Simulation summary

Q: What does transition-state theory on HSE06-D3(BJ)//r2SCAN+rVV10 give for dicarbonyl(methylcyclopentadienyl)(nitrosyl)molybdenum adsorbed on methyl-terminated amorphous SiO2 with residual OH (2.8 Si-CH3 and 1.4 OH per nm²), a model of SiOCH (in-plane cell area 1.45 nm²) (remark: not checked against measurements; one patch of a glass that a learned potential made; the slab may have a lower form)?
A: The Arrhenius activation energy for molecular desorption (250 °C) is 0.81 eV, the lg(k_des/s⁻¹), molecular desorption, T = 150 °C is 8.9, the lg(k_des/s⁻¹), molecular desorption, T = 250 °C is 10.7, the lg(k_des/s⁻¹), molecular desorption, T = 350 °C is 12.0 and the lg(k_des/s⁻¹), molecular desorption, T = 450 °C is 12.9.

Task: estimate the transition-state theory on optB88-vdW//r2SCAN+rVV10 result for Mo(CO)6 adsorbed on a full inhibitor layer of 1,2,4-triazole (bound by triazole + NH2* → C2H2N3* + NH3; 3.4 per nm²) on amorphous Si3N4, surface groups: 4.3 NH2/nm² + 4.3 NH/nm² (in-plane cell area 1.16 nm²) (remark: not checked against measurements; one patch of a glass that a learned potential made; the slab has a lower form; with estimated vibrations).
Answer: Arrhenius activation energy for molecular desorption (250 °C) 0.69 eV, lg(k_des/s⁻¹), molecular desorption, T = 150 °C 8.2, lg(k_des/s⁻¹), molecular desorption, T = 250 °C 9.8 and lg(k_des/s⁻¹), molecular desorption, T = 350 °C 10.9

Q: What does transition-state theory on optB88-vdW//r2SCAN+rVV10 give for dicarbonyl(cyclopentadienyl)cobalt adsorbed on a full inhibitor layer of acetylacetone (enol) (bound by Hacac → C5H7O2* + ½ H2; 2.5 per nm²) on clean Ru(0001) (in-plane cell area 1.57 nm²) (remark: not checked against measurements; it binds more strongly between the inhibitors; rates may be too high at low temperature; with estimated vibrations)?
A: The Arrhenius activation energy for molecular desorption (250 °C) is 0.72 eV, the lg(k_des/s⁻¹), molecular desorption, T = 150 °C is 8.6, the lg(k_des/s⁻¹), molecular desorption, T = 250 °C is 10.3 and the lg(k_des/s⁻¹), molecular desorption, T = 350 °C is 11.4.

Task: estimate the transition-state theory on ωB97M-V//r2SCAN+rVV10 result for tricarbonyl(trimethylenemethane)ruthenium adsorbed on a full inhibitor layer of ethanol (bound by EtOH + OH* → C2H5O* + H2O; 5.9 per nm²), less one molecule per cell, on a-HfO2 slab with 6.7 surface OH per nm² (in-plane cell area 1.19 nm²) (remark: not checked against measurements; one patch of a glass that a learned potential made; with estimated vibrations).
Answer: Arrhenius activation energy for molecular desorption (250 °C) 0.64 eV, lg(k_des/s⁻¹), molecular desorption, T = 150 °C 9.9, lg(k_des/s⁻¹), molecular desorption, T = 250 °C 11.4 and lg(k_des/s⁻¹), molecular desorption, T = 350 °C 12.4

Q: What does transition-state theory on HSE06-D3(BJ)//r2SCAN+rVV10 give for MoO2Cl2 adsorbed on a full inhibitor layer of 1,2,4-triazole (bound by triazole + OH* → C2H2N3* + H2O; 2.7 per nm²), less one molecule per cell, on amorphous Al2O3 with 7.2 OH per nm² (1.11 nm² cell) (remark: not checked against measurements; one patch of a glass that a learned potential made; the slab has a lower form; with estimated vibrations)?
A: The Arrhenius activation energy for molecular desorption (400 °C) is 1.55 eV, the lg(k_des/s⁻¹), molecular desorption, T = 250 °C is 2.1, the lg(k_des/s⁻¹), molecular desorption, T = 400 °C is 5.4 and the lg(k_des/s⁻¹), molecular desorption, T = 550 °C is 7.5.

Task: estimate the transition-state theory on r2SCAN+rVV10 result for HfCl4 adsorbed on a full inhibitor layer of acetic acid (bound by AcOH → C2H3O2* + ½ H2; 7.4 per nm²) on clean W(110) (in-plane cell area 1.48 nm²) (remark: not checked against measurements; with estimated vibrations).
Answer: Arrhenius activation energy for molecular desorption (250 °C) 0.97 eV, log10 of the prefactor of molecular desorption in s⁻¹ at 250 °C 18.3, lg(k_des/s⁻¹), molecular desorption, T = 150 °C 6.8, lg(k_des/s⁻¹), molecular desorption, T = 250 °C 9.0 and lg(k_des/s⁻¹), molecular desorption, T = 350 °C 10.5